DFT results

isolated system of one neutral manganese atom and one neutral palladium atom, ΔE = E_pair − ΣE_atom, lowest electronic state identified
functional: scalar-relativistic LDA
remark: not checked against measurements
interatomic potential at 2 Å: -2.861 eV

tetragonal niobium monoarsenide (NbAs) (I4₁md), freestanding (100) thin film (t = 0.69 nm), 4 layers of atoms, upper face decorated with ordered hydrogen adatoms (2.4 nm⁻²), J ∥ [010], T = 300 K
functional: PBEsol on rescaled r²SCAN geometries
remark: not checked against measurements; a slightly lower magnetic state may exist
ballistic Landauer conductance per width: 3.46 G₀/nm
ballistic conductance normalised to cross-sectional area: 0.389 ×10¹⁵ S/m²
conductance per unit cross section relative to bulk in the ballistic limit: 7.17
conductivity relative to bulk at the same constant relaxation time: 3.27